According to DFT-PBEsol, AuAl8 (#139) has a lattice constant a of 8.520 Å, a lattice constant c of 3.994 Å, a density ρ of 4.728 g/cc, a ⟨d_NN⟩ of 2.827 Å and a minimum interatomic distance of 2.825 Å.
At the DFT-r2SCAN level, calcium replacing hafnium (14-fold site) in Hf3AlN (#63) (16.7% Ca doping) shows a lattice constant a of 3.294 Å, a b lattice parameter of 11.44 Å, a lattice constant c of 9.253 Å, an average nearest-neighbor distance at the 2-coordinate dopant site of 2.455 Å and a relative change in volume per atom of 4.885 %.
At the DFT-r2SCAN level, BaPt3 (#166) shows a lattice constant a of 4.575 Å and a lattice constant c of 16.30 Å.
At the DFT-r2SCAN level, Co3Ni3In2 (Amm2) shows a lattice constant a of 4.202 Å, a b lattice parameter of 5.318 Å and a lattice constant c of 9.318 Å.
At the DFT-PBEsol level, silver replacing copper in VAu6Cu (#47) (1 in every 4 substituted) shows a lattice constant a of 4.002 Å, a b lattice parameter of 4.026 Å, a lattice constant c of 8.088 Å, an average nearest-neighbor distance at the 12-coordinate dopant site of 2.877 Å and a relative change in volume per atom of 0.931 %.
At the DFT-r2SCAN level, sulfur replacing nitrogen in Ti3TaN (#221) (1 in every 8 substituted) shows a lattice constant a of 4.201 Å, an average nearest-neighbor distance at the 6-coordinate dopant site of 2.247 Å and a relative change in volume per atom of 2.769 %.
According to DFT-r2SCAN, tin replacing aluminum in Sc2ZnAl2 (#127) (1 in every 16 substituted) has a lattice constant a of 6.596 Å, a lattice constant c of 4.413 Å, an average nearest-neighbor distance at the 9-coordinate dopant site of 2.884 Å and a relative change in volume per atom of 0.899 %.
At the DFT-HSE06 level, CaLa2HfO6 (#146) shows a lattice constant a of 5.904 Å and a lattice constant c of 14.81 Å.
According to DFT-PBEsol, Hg4STe3 (#8) has a lattice constant a of 7.790 Å, a b lattice parameter of 4.501 Å, a lattice constant c of 14.94 Å, a density ρ of 7.838 g/cc, a ⟨d_NN⟩ of 2.716 Å and an average distance from Hg to its 4 nearest neighbors of 2.760 Å.
At the DFT-r2SCAN level, Ca3TlN (#221) shows a lattice constant a of 4.915 Å.
According to DFT-r2SCAN, lead replacing arsenic in Zr4C2SbAs (#187) (1 in every 4 substituted) has a lattice constant a of 3.452 Å, a lattice constant c of 13.57 Å, an average nearest-neighbor distance at the 6-coordinate dopant site of 2.919 Å and a relative change in volume per atom of 1.435 %.
At the DFT-r2SCAN level, NiAu5Cu6 (#65) shows a lattice constant a of 3.905 Å, a b lattice parameter of 11.76 Å and a lattice constant c of 7.288 Å.